Simulation summary

r2SCAN gives the (100) orthorhombic PdSi surface (8.3 Å thin film) a surface formation energy of 1.65 J/m^2.
PET-MAD-S 1.6 (machine-learned potential) predicts that the (110) surface of RuAl2 in I4/mmm (4.4 Å film) has a surface formation energy of 1.94 J/m^2.